We ran DFT-r2SCAN on the (010) surface of Li2PbGeS3Se (Cm) (13.8 Å film) and found that its E_vac − E_VBM is 5.31 eV.
We ran DFT-r2SCAN on a (110) slab of Hf4MnRh3 (P4/mmm) (slab thickness = 4.5 Å) and found that its magnetization M is 0.33 μB per atom.
We ran HISS on a (11-20) slab of ZrAuCu (P-6m2) (slab thickness = 8.9 Å) and found that its workfunction is 4.31 eV.
We ran DFT-PBEsol on In3BiSe (P21/m) and found that its bulk modulus B_0 is 25 GPa.
When a neutral missing N atom (site 8 of 8) in ordered Sc0.5In0.125Ga0.375N (P3m1) (vs. pure elements, 48 atoms/cell) is calculated with r²SCAN+rVV10, the formation enthalpy is 3.56 eV.
We ran PET-OMat-S (machine-learned potential) on PtPd4Ni4 (I4/mmm) and found that its min. optical phonon freq. at Γ (imag. as negative) is 93.56 cm⁻¹.
When a (010) slab of ordered Ta0.5Nb0.5As0.5P0.5 (Cm) (slab thickness = 8.4 Å) is calculated with DFT-r2SCAN, the E_surf is 2.60 J/m².
We ran DFT-r2SCAN on Mn3CoIr2Si6 (C2/m) and found that its bulk modulus B_0 is 263 GPa.
When Nb2V3Rh (P63/mmc) is calculated with MS-PBEl (remark: doubtful: it includes the strain energy of another functional's geometry), the formation enthalpy is -0.25 eV atom⁻¹.
We ran AM05 on a neutral H interstitial in Ga6PAs2Sb3 (P3m1) (36-atom cell, from the pure elements) (remark: doubtful: it includes the strain energy of another functional's geometry) and found that its formation enthalpy is 1.34 eV.
We ran rMS-RPBEl on Zn-site Mg in Ru2ZnAl3 (P4/mmm) (1/4 substitution) (remark: doubtful: it includes the strain energy of another functional's geometry) and found that its substitution energy E_sub is 0.54 eV.
We ran r²SCAN+SOC on Zr10AlSn5 (C2) (middle pair) (remark: doubtful: it includes the strain energy of another functional's geometry) and found that its defect–defect interaction energy (negative if attractive) is 0.034 eV.